Computed values

| Crystal | Space group | Case | Functional | Result |
|---|---|---|---|---|
| VW2Se2S2 | P-1 | - | r²SCAN+rVV10 | maximum on-site magnetic moment 2.17 μ_B; magnetisation μ_0M 0.00 T; energy of the lowest non-ferromagnetic order relative to the ferromagnetic state -157 meV per magnetic atom |
| FeAuO2 | P42/mcm | - | r²SCAN+U | elastic shear modulus 19 GPa; elastic modulus 54 GPa |
| Sn4SbTe7 | P-3m1 | - | vdW-DF-cx | net magnetic moment μ 0.00 Bohr magnetons per atom |
| Na3CaFe2(PO4)3 | R-3c | - | r²SCAN+U, with HSE06's ε∞ | top of the phonon spectrum at Γ with the LO–TO correction applied 1194 cm⁻¹ |
| CaNiCo2O6 | Cmcm | - | r²SCAN+rVV10 | highest principal lattice thermal conductivity (LTC) at room temperature from an r2SCAN phonon BTE calculation 51.83 W/m·K |
| TiNiPt2 | P4/mmm | wavelength: 633, thickness: 10 | r2SCAN | minimum plasma frequency over polarization directions 2.41 eV; middle principal plasma frequency normalised by the highest 1; reflectivity at 633 nm 63 %; plasmonic quality factor −ε_1/ε_2 at 633 nm 0.00; lightness index L* 84; a* -1 |
| Y11Fe12C18 | I-43m | - | r2SCAN | atomic volume 12.7 Å³/atom |
| KNi2In9 | P6/mmm | - | r2SCAN | net magnetic moment μ 0.00 Bohr magnetons per atom |
| OsIr3Al4 (10-11) | R-3m | - | r2SCAN | γ_surf 2.96 J/m2 |
| Na2HgGeS4 | Pmn21 | - | r2SCAN | electron density-of-states effective mass 0.28 m_0; hole density-of-states effective mass 3.65 m_0; minimum energy separation to the next conduction band for states near the CBM 0.87 eV; smallest principal value of the conduction-band effective mass tensor 0.20 m_0; m*_e along the heaviest axis 0.37 m_0; energy separation between the CBM and the opposite-spin conduction band edge 0.00 eV |
| CdGaAlSiAs4 (100) | I-4 | - | r2SCAN | γ_surf 0.72 J/m2 |
| InGa3Sb4 | P-43m | - | r2SCAN | E_f -0.22 eV atom⁻¹ |